Simulation summary

Calculations on monoclinic In$_2$HfS$_3$ (indium hafnium sulfide) [P2$_1$/m, no. 11] with r2SCAN+rVV10 yield a density of 5.76 g/cm³, an energy above competing phases of 30 meV/atom and a cohesive energy of 4.64 eV/atom.